Computed values

crystal, system, functional, remark, result
the reaction C2H4* → 2 CH2* on Al/Cu-terminated θ-CuAl2(101), -, harmonic transition-state theory on optB88-vdW//rev-vdW-DF2, the same calculation in rev-vdW-DF2 missed its lab check on barriers; the saddle has no imaginary mode on a rigid slab, "log10 of the forward rate constant in s⁻¹ at 200 °C 3.3; log10 of the forward rate constant in s⁻¹ at 300 °C 5.0; log10 of the forward rate constant in s⁻¹ at 400 °C 6.2; 300 °C reverse rate constant per site at unit coverages, log10(k/s⁻¹) 7.4; log10 of the reactive sticking coefficient at 300 °C -6.9"
near-interface V_Si at Al2O3/4H-SiC(0001), "1.4 Å from the Al2O3/4H-SiC(000-1) interface (C face, interface 2), on the SiC side, site bonded to 4 C", HSE06, one site in one model; the defect moves or rebonds away from this site, "total spin magnetisation in charge state +2 0.00 μ_B; d(C–C), shortest across the vacancy in the +2 charge state 1.51 Å"
bare InN(10-10) surface, "neutral Be atom on In's site, A = 1.61 nm² per surface cell", RPBE//r2SCAN+rVV10, r2SCAN+rVV10 missed its lab check; may include the trapping of the dopant's carrier, "total-energy difference E_surface layer − E_6th layer -1.60 eV; 6th-to-2nd-layer segregation energy, negative when segregation is favoured -0.57 eV; 6th-to-3rd-layer segregation energy, negative when segregation is favoured -0.26 eV; energy of the atom in the fourth layer relative to the sixth layer -0.01 eV"
amorphous In-Ga oxide (In:Ga = 1:5), "O atom (bonded to 3 Ga; 2.80 Å from the defect) at an O vacancy with two H 4.2 and 7.2 Å away (charge +2; as one H on metal and a hydroxyl; the missing O was bonded to 3 Ga; the metals nearest to the vacant site are Ga at 1.9 Å, Ga at 2.2 Å, Ga at 2.3 Å, Ga at 3.0 Å and Ga at 3.0 Å)", HSE06 on r2SCAN geometries, such values missed their lab check; a learned potential made the glass, nuclear quadrupole coupling constant C_Q of ¹⁷O 5.24 MHz